Computed values

When La in place of Hf at the 180° domain wall on (010) in polar orthorhombic (Pca21) HfO2 (with the tetragonal pattern kept and the polar layers in register, charge -1, defect at (0, 0, 0) of the non-polar parent's cell, one defect per 53 Å² of wall) is calculated with PBEsol on r²SCAN+rVV10 geometries (remark: not checked against measurements; uncorrected for its images' field, which can attract the wall), the E_bind (defect–wall, positive when attractive) is 0.246 eV and the absolute domain-to-domain energy difference of the defect is 0.000 eV. When W-for-Hf substitution at the (010)-plane 180° ferroelectric domain wall in o-phase (Pca2_1) HfO2 (locally Pbca wall with tetragonal-mode reversal but no polar-layer shift, one q = +2 defect per 106 Å² of wall, located at (0, 0, 0) in the non-polar parent cell) is calculated with LDA on r²SCAN+rVV10 geometries (remark: not checked against measurements; uncorrected for its images' field, which can attract the wall), the E_bind (defect–wall, positive when attractive) is -0.008 eV and the absolute domain-to-domain energy difference of the defect is 0.001 eV. When a proton bound to O at the 180° domain wall on (100) in tetragonal BaTiO3 (under SrTiO3 epitaxial constraint on a and b, charge state +1, defect at (0.5, 0, 0.5) in paraelectric-cell coordinates, wall area per defect 65 Å²) is calculated with LDA on r²SCAN+rVV10 geometries (remark: not checked against measurements; uncorrected for its images' field, which can attract the wall), the E_bind (defect–wall, positive when attractive) is 0.013 eV and the absolute domain-to-domain energy difference of the defect is 0.000 eV. When N-for-O substitution at the (010)-plane 180° ferroelectric domain wall in o-phase (Pca2_1) Hf0.5Zr0.5O2 (with the tetragonal pattern reversed and the polar layers in register, which is locally Pbca, cations ordered in planes that alternate along c, charge -1, defect at (0.25, 0.25, 0.25) of the non-polar parent's cell, 4-fold O site, one defect per 53 Å² of wall) is calculated with LDA on r²SCAN+rVV10 geometries (remark: not checked against measurements; uncorrected for its images' field, which can attract the wall), the E_bind (defect–wall, positive when attractive) is 0.009 eV and the absolute domain-to-domain energy difference of the defect is 0.006 eV. We ran r²SCAN+rVV10 on As substituting for N at the 180° domain wall on (11-20) in wurtzite AlN (armchair polarity inversion boundary, 0 charge state, one defect for every 107 Å² of boundary) (remark: not checked against measurements) and found that its E_bind (defect–wall, positive when attractive) is 0.034 eV and its absolute domain-to-domain energy difference of the defect is 0.000 eV. When Fe substituting for Ga at the 180° domain wall on (10-10) in wurtzite GaN (IDB* zigzag inversion boundary, net charge 0 on the defect, defect density on the wall 1 per 99 Å²) is calculated with r²SCAN on r²SCAN+rVV10 geometries (remark: not checked against measurements), the E_bind (defect–wall, positive when attractive) is 0.072 eV and the absolute domain-to-domain energy difference of the defect is 0.000 eV. When N in place of O at the 180° domain wall on (010) in polar orthorhombic (Pca21) HfO2 (with the tetragonal pattern reversed and the polar layers in register, which is locally Pbca, charge -1, defect at (0.25, 0.25, 0.25) of the non-polar parent's cell, 4-fold O site, one defect per 53 Å² of wall) is calculated with PBEsol on r²SCAN+rVV10 geometries (remark: not checked against measurements; uncorrected for its images' field, which can attract the wall), the E_bind (defect–wall, positive when attractive) is 0.008 eV and the absolute domain-to-domain energy difference of the defect is 0.000 eV. When B in place of Al at the 180° domain wall on (11-20) in wurtzite AlN (the armchair inversion boundary, charge 0, one defect per 107 Å² of wall) is calculated with LDA on r²SCAN+rVV10 geometries (remark: not checked against measurements), the E_bind (defect–wall, positive when attractive) is 0.191 eV and the absolute domain-to-domain energy difference of the defect is 0.001 eV. When In-for-Hf substitution at the (010)-plane 180° ferroelectric domain wall in o-phase (Pca2_1) Hf0.5Zr0.5O2 (cations ordered in alternating (001) layers, Pbca-type wall reversing the tetragonal pattern but keeping polar-layer registry, q = -1 defect on the (0, 0, 0) site of the paraelectric parent cell, one per 53 Å² of wall) is calculated with LDA on r²SCAN+rVV10 geometries (remark: not checked against measurements; uncorrected for its images' field, which can attract the wall), the E_bind (defect–wall, positive when attractive) is 0.027 eV and the absolute domain-to-domain energy difference of the defect is 0.001 eV. We ran LDA on r²SCAN+rVV10 geometries on the K-on-Pb substitution at the (101) wall between head-to-tail 90° domains in tetragonal PbTiO3 (q = -1, defect site (0, 0, 0) in the nonpolar parent cell, 89 Å² of wall per defect) (remark: not checked against measurements; the periodic cell distorts the wall's potential step; uncorrected for its images' field, which can attract the wall) and found that its E_bind (defect–wall, positive when attractive) is 0.065 eV and its absolute domain-to-domain energy difference of the defect is 0.005 eV. We ran r²SCAN on r²SCAN+rVV10 geometries on an Y_Hf–V_O pair at the 180° domain wall lying in the (010) plane of the polar o-phase (Pca2₁) of Hf0.5Zr0.5O2 (cation layers stacked alternately along c, same tetragonal pattern and aligned polar layers across the wall, defect (q = +1) on nonpolar parent sites (0, 0, 0) and (-0.25, -0.25, 0.25), O site of coordination number 3, one defect for every 53 Å² of wall) (remark: not checked against measurements; the wall slides freely from some places; uncorrected for its images' field, which can attract the wall) and found that its E_bind (defect–wall, positive when attractive) is 1.072 eV. We ran PBEsol on r²SCAN+rVV10 geometries on Ta substituting for Ga at the 180° domain wall on (10-10) in wurtzite GaN (IDB* zigzag inversion boundary, net charge +2 on the defect, defect density on the wall 1 per 99 Å²) (remark: not checked against measurements; uncorrected for its images' field, which can attract the wall) and found that its E_bind (defect–wall, positive when attractive) is 0.199 eV and its absolute domain-to-domain energy difference of the defect is 0.000 eV. We ran HSE06 on r²SCAN+rVV10 geometries on an interstitial Li at the 180° domain wall on (010) in polar orthorhombic (Pca21) Hf0.5Zr0.5O2 (cations ordered in alternating (001) layers, Pbca-type wall reversing the tetragonal pattern but keeping polar-layer registry, q = +1 defect on the (0, 0, 0.5) site of the paraelectric parent cell, one per 53 Å² of wall) (remark: not checked against measurements; uncorrected for its images' field, which can attract the wall) and found that its E_bind (defect–wall, positive when attractive) is -0.002 eV and its absolute domain-to-domain energy difference of the defect is 0.000 eV. We ran r²SCAN+rVV10 on Mg in place of Al at the 180° domain wall on (21-30) in wurtzite AlN (an IDB* with a kink every 2½ cells, whose step moves those kinks, at +4% biaxial strain across the polar axis, charge -1, one defect per 83 Å² of wall) (remark: not checked against measurements; uncorrected for its images' field, which can attract the wall) and found that its E_bind (defect–wall, positive when attractive) is 0.124 eV and its absolute domain-to-domain energy difference of the defect is 0.000 eV. When Hf substituting for Al at the 180° domain wall on (10-10) in wurtzite AlN (IDB* zigzag inversion boundary, net charge +1 on the defect, defect density on the wall 1 per 93 Å²) is calculated with r²SCAN on r²SCAN+rVV10 geometries (remark: not checked against measurements; uncorrected for its images' field, which can attract the wall), the E_bind (defect–wall, positive when attractive) is 0.023 eV and the absolute domain-to-domain energy difference of the defect is 0.000 eV. We ran r²SCAN on r²SCAN+rVV10 geometries on the B_Al–Sc_Al complex at a (21-30)-oriented 180° domain wall in wurtzite-phase AlN (IDB* inversion domain boundary, kinks every 2½ unit cells, wall step by motion of these kinks, defect charge 0, positions (0.333, 0.667, 0) and (-0.667, -0.333, 0) in units of the nonpolar parent's lattice vectors, 1 defect per 82 Å² of wall) (remark: not checked against measurements) and found that its E_bind (defect–wall, positive when attractive) is 0.267 eV and its absolute domain-to-domain energy difference of the defect is 0.000 eV. We ran HSE06 on r²SCAN+rVV10 geometries on Ge-for-Zr substitution at the (010)-plane 180° ferroelectric domain wall in o-phase (Pca2_1) ZrO2 (defect of charge 0 at (0, 0, 0) in paraelectric parent coordinates, one per 54 Å² of wall, tetragonal pattern unreversed, polar layers unshifted) (remark: not checked against measurements; the wall slides freely from some places) and found that its E_bind (defect–wall, positive when attractive) is 0.662 eV. We ran LDA on r²SCAN+rVV10 geometries on Sn substituting for Al at the 180° domain wall on (10-10) in wurtzite AlN (IDB* zigzag inversion boundary, net charge +1 on the defect, defect density on the wall 1 per 93 Å²) (remark: not checked against measurements; uncorrected for its images' field, which can attract the wall) and found that its E_bind (defect–wall, positive when attractive) is 0.014 eV and its absolute domain-to-domain energy difference of the defect is 0.000 eV. We ran r²SCAN on r²SCAN+rVV10 geometries on Gd in place of Zr at the 180° domain wall on (100) in polar orthorhombic (Pca21) ZrO2 (with the tetragonal pattern reversed and the polar layers in register, charge -1, defect at (0, 0, 0) of the non-polar parent's cell, one defect per 51 Å² of wall) (remark: not checked against measurements; uncorrected for its images' field, which can attract the wall) and found that its E_bind (defect–wall, positive when attractive) is 0.163 eV and its absolute domain-to-domain energy difference of the defect is 0.001 eV. We ran r²SCAN+rVV10 on tetragonal PbTiO3, 180° DW, (110) wall plane, V_Pb at the wall (under SrTiO3 epitaxial constraint on a and b, charge state -2, defect at (0, 0, 0) in paraelectric-cell coordinates, wall area per defect 91 Å²) (remark: not checked against measurements; uncorrected for its images' field, which can attract the wall) and found that its E_bind (defect–wall, positive when attractive) is 0.108 eV and its absolute domain-to-domain energy difference of the defect is 0.000 eV. When a vacancy of O at the 180° domain wall on (010) in polar orthorhombic (Pca21) HfO2 (with the tetragonal pattern reversed and the polar layers in register, which is locally Pbca, charge +2, defect at (0.25, 0.75, 0.25) of the non-polar parent's cell, 3-fold O site, one defect per 53 Å² of wall) is calculated with PBEsol on r²SCAN+rVV10 geometries (remark: not checked against measurements; uncorrected for its images' field, which can attract the wall), the E_bind (defect–wall, positive when attractive) is -0.002 eV and the absolute domain-to-domain energy difference of the defect is 0.000 eV. We ran HSE06 on r²SCAN+rVV10 geometries on an O vacancy at the 180° domain wall on (110) in polar orthorhombic (Pca2₁) Hf0.5Zr0.5O2 (with the tetragonal pattern reversed and the polar layers in register, cations ordered in planes that alternate along c, charge +2, defect at (0.25, 0.25, 0.25) of the non-polar parent's cell, 4-fold O site, one defect per 74 Å² of wall) (remark: not checked against measurements; uncorrected for its images' field, which can attract the wall) and found that its E_bind (defect–wall, positive when attractive) is 0.094 eV and its absolute domain-to-domain energy difference of the defect is 0.142 eV. We ran r²SCAN on r²SCAN+rVV10 geometries on an La_Hf–V_O pair at the 180° domain wall lying in the (100) plane of the polar o-phase (Pca2₁) of Hf0.5Zr0.5O2 (flipped tetragonal pattern, in-register polar layers, cation layers alternate along c, pair at (0, 0, 0) and (0.25, -0.25, 0.25) of nonpolar parent cell, total charge +1, O site CN 3, DW area 51 Å²/pair) (remark: not checked against measurements; the defect changes its form as the wall passes; a layer can be half reversed, so the wall's places are only nominal; the defect's form is only metastable; the wall slides freely from some places; uncorrected for its images' field, which can attract the wall) and found that its E_bind (defect–wall, positive when attractive) is 1.517 eV. When the Sc-on-Ti substitution at the (101) wall between head-to-tail 90° domains in tetragonal PbTiO3 (q = -1, defect site (0.5, 0.5, 0.5) in the nonpolar parent cell, 89 Å² of wall per defect) is calculated with r²SCAN on r²SCAN+rVV10 geometries (remark: not checked against measurements; the periodic cell distorts the wall's potential step; uncorrected for its images' field, which can attract the wall), the E_bind (defect–wall, positive when attractive) is 0.136 eV and the absolute domain-to-domain energy difference of the defect is 0.000 eV.